Simulation summary

- NiVO3 (space group P-1): r²SCAN+U rms displacement of O along the a axis at 298 K 0.067 Å, root mean square displacement (RMSD) of O along the crystallographic b axis at 298 K 0.069 Å, 298 K rms displacement ⟨u_c²⟩^(1/2) of oxygen atoms 0.072 Å
- NaCa₃RuO₆ (space group R3̄c, No. 167): r2SCAN 298 K rms displacement ⟨u_c²⟩^(1/2) of sodium atoms 0.070 Å, square root of the mean-square displacement (MSD) of Na along an axis normal to c at 298 K 0.102 Å, 298 K rms displacement ⟨u_c²⟩^(1/2) of calcium atoms 0.079 Å, square root of the mean-square displacement (MSD) of Ca along an axis normal to c at 298 K 0.081 Å, 298 K rms displacement ⟨u_c²⟩^(1/2) of ruthenium atoms 0.056 Å, square root of the mean-square displacement (MSD) of Ru along an axis normal to c at 298 K 0.058 Å